First-principles data

binary-encounter-Bethe (BEB) theory on G0W0 levels//ωB97X-D3(BJ) predicts that gaseous CuCl(C2H4) (name: chloro(ethylene)copper) (remark: not checked against measurements) has a peak electron-impact total ionization cross section (TICS) of 11.8 Å² and an electron energy at which the ionization cross section peaks of 92 eV.